| formula | symmetry | theory | result |
|---|---|---|---|
| rhombohedral Tl6PoO12 | R-3, #148 | r²SCAN | interband contribution to ε2 at 3 eV 3.3; interband contribution to ε2 at 5 eV 3.5 |
| orthorhombic LaAu6In2 | Immm, #71 | r²SCAN | interband contribution to ε2 at 3 eV 8.2; interband contribution to ε2 at 5 eV 5.4 |
| orthorhombic La4Pt3Sn | Pmm2, #25 | r²SCAN | interband contribution to ε2 at 0.5 eV 42; interband contribution to ε2 at 0.75 eV 31; interband contribution to ε2 at 1 eV 28; interband contribution to ε2 at 1.25 eV 26; interband contribution to ε2 at 1.5 eV 22; interband contribution to ε2 at 2 eV 14 |
| tetragonal SrPd4Pt2 | I4/mmm, #139 | r²SCAN | interband contribution to ε2 at 3 eV 10; interband contribution to ε2 at 5 eV 5.4 |
| trigonal Sc3Cu2Ga | P-3m1, #164 | r²SCAN | interband contribution to ε2 at 0.5 eV 43; interband contribution to ε2 at 0.75 eV 17; interband contribution to ε2 at 1 eV 11; interband contribution to ε2 at 1.25 eV 9.4; interband contribution to ε2 at 1.5 eV 12; interband contribution to ε2 at 2 eV 13 |
| monoclinic Ca2LaPt2 | P2_1/m, #11 | r²SCAN | interband contribution to ε2 at 0.5 eV 50; interband contribution to ε2 at 0.75 eV 39; interband contribution to ε2 at 1 eV 32; interband contribution to ε2 at 1.25 eV 24; interband contribution to ε2 at 1.5 eV 17; interband contribution to ε2 at 2 eV 11 |
| BaPd2Bi2 | I4/mmm | r2SCAN+rVV10 | interband contribution to ε2 at 0.5 eV 13; interband contribution to ε2 at 0.75 eV 21; interband contribution to ε2 at 1 eV 12; interband contribution to ε2 at 1.25 eV 15; interband contribution to ε2 at 1.5 eV 17; interband contribution to ε2 at 2 eV 11 |
| monoclinic Hf2NiGa3 | Cm, #8 | r²SCAN | interband contribution to ε2 at 0.5 eV 63; interband contribution to ε2 at 0.75 eV 41; interband contribution to ε2 at 1 eV 35; interband contribution to ε2 at 1.25 eV 24; interband contribution to ε2 at 1.5 eV 21; interband contribution to ε2 at 2 eV 17 |
| monoclinic CuInSn4 | C2/c, #15 | r²SCAN | interband contribution to ε2 at 3 eV 10; interband contribution to ε2 at 5 eV 2.9 |
| Y5IrSe4 | I4/mmm | r²SCAN | interband contribution to ε2 at 3 eV 6.7; interband contribution to ε2 at 5 eV 7.9 |
| orthorhombic LaIr2Al10 | Cmcm, #63 | r²SCAN | interband contribution to ε2 at 0.5 eV 58; interband contribution to ε2 at 0.75 eV 46; interband contribution to ε2 at 1 eV 40; interband contribution to ε2 at 1.25 eV 36; interband contribution to ε2 at 1.5 eV 34; interband contribution to ε2 at 2 eV 33 |
| orthorhombic SrRhSb | Pnma, #62 | r²SCAN | interband contribution to ε2 at 3 eV 9.2; interband contribution to ε2 at 5 eV 5.5 |
| Cu3InTe4 | P-4m2 | r2SCAN+rVV10 | interband contribution to ε2 at 3 eV 4.8; interband contribution to ε2 at 5 eV 11 |
| Pt2NbGe | Pmma | r²SCAN | interband contribution to ε2 at 3 eV 20; interband contribution to ε2 at 5 eV 14 |
| GdAs | Fm-3m | r2SCAN+rVV10 | interband contribution to ε2 at 0.5 eV 0.67; interband contribution to ε2 at 0.75 eV 5.8; interband contribution to ε2 at 1 eV 11; interband contribution to ε2 at 1.25 eV 11; interband contribution to ε2 at 1.5 eV 13; interband contribution to ε2 at 2 eV 10 |
| Ru2P | Pnma | r²SCAN | interband contribution to ε2 at 3 eV 16; interband contribution to ε2 at 5 eV 11 |